Formula, Case, Theory, Remark, Change in the electrode's Bader electron count caused by the defect, d_min of the Nb atom (bond to O) [Å], "qB(Nb), the net Bader charge [e]"
Nb on Hf's site in a stack of amorphous HfO2 between Ru(0001) electrodes, "site coordinated to 5 O and 3 Ru, 2.5 Å from the electrode's surface plane at interface 1, 10.5×10¹³ cm⁻²", r2SCAN, one site in one model, 0.00, 1.95, 2.29